ωB97M-V/SMD//B3LYP-D4 run on the aqueous cleavage of the Sn-O bond of Sn(OH)3-OSn(OH)3 (a cluster model of SnO2) by oxalic acid, 3 further explicit waters, etchant at 1 mol/L, a path on which the metal first binds the new group (remark: this method missed its lab check; no saddle was found, so a constrained structure stands in for it; includes the metal's uptake of water; the metal may hold too few waters; forms with a further bridge, which can be much lower, were left out) finished: electronic energy of the third transition state relative to the separated reactants (Sn-O breaks) = -185.9 kJ/mol
ωB97M-V/SMD//B3LYP-D4 run on the aqueous cleavage of the Zr-N bond of ZrF3-NHZr(OH)3 (a cluster model of the oxidised surface of a nitride of Zr) by H2O2 (keeping its O-O bond), 3 further explicit waters, etchant at 1 mol/L, a path on which the metal first binds the new group (remark: this method missed its lab check; includes the metal's uptake of water; the metal may hold too few waters; forms with a further bridge, which can be much lower, were left out) finished: electronic energy of the third transition state relative to the separated reactants (Zr-N breaks and H transfer) = -199.6 kJ/mol